Within transition-state theory on optB88-vdW//r2SCAN+rVV10, the reaction O-H* + Ru(EtCp)(dmpd) → O-Ru(EtCp)* + Hdmpd (Ru(EtCp)(dmpd) = (2,4-dimethylpentadienyl)(ethylcyclopentadienyl)ruthenium) on methyl-terminated amorphous SiO2 with residual OH (2.8 Si-CH3 and 1.4 OH per nm²), a model of SiOCH (supercell area 1.45 nm², p_gas = 10 Pa) (remark: not checked against measurements; one patch of a glass that a learned potential made; the slab may have a lower form) is found to have an Arrhenius activation energy of the gaseous product's desorption step, 250 °C of 1.70 eV and a 250 °C desorption rate constant of the gaseous product, as log10(k/s⁻¹) of 3.3.